At the r²SCAN level, SrCaBi6 in Amm2 (remark: doubtful: it includes the strain energy of another functional's geometry) shows an E − E(P4/mmm ordering) of -0.409 meV/atom.